Formula  Space group  System  Theory  Remark  Transverse sound velocity v_t of the polycrystalline aggregate [km s⁻¹]  Debye temperature (elastic) [K]
MnCo2Ni9  I4/mmm  I4/mmm order with 67% unlike pairs  MEAM (force field)  -  3.136  467.9
ordered CdSn0.5Si0.5As2  Aem2  -  PET-OMAD-S (machine-learned potential)  -  2.126  239.3
MnGa2S2Se2  P1  -  PBEsol  -  2.213  259.6
Cd6STe5  P3m1  -  PBEsol  -  1.553  162.9
CsAgCdSe2  I-4m2  -  PBEsol  -  1.492  163.9
ordered Mg0.75Zn0.25S0.25Te0.25Se0.5  Amm2  -  vdW-DF2  -  2.293  251.1
SrMnAs  P4/nmm  at 4.5 GPa  PBEsol  -  2.245  272.2
CaSbO3  C2/m  -  r2SCAN  -  3.099  435.0
Cs2CdPbO4  P1  -  MACE-MPA-0 (machine-learned potential)  -  1.911  239.7
BaZn2Si  Cmcm  -  PBEsol  -  2.290  270.4
Sr2Ir  I4/mcm  -  LDA  -  1.783  196.5
MoFe2Ni5  I4/mmm  -  r2SCAN  doubtful  3.100  458.5
Rb2Ag2HfSe4  C222  -  r2SCAN  -  1.447  154.1
Ag3BrI2  Imm2  -  GFN1-xTB (tight binding)  -  1.234  127.8
Ag2CdSiSeTe3  P1  P1 order with 42% unlike pairs  PET-OMAD-S (machine-learned potential)  -  1.581  172.2
V2PdAuS4  P-31m  -  PET-MAD-S 1.6 (machine-learned potential)  -  2.768  362.3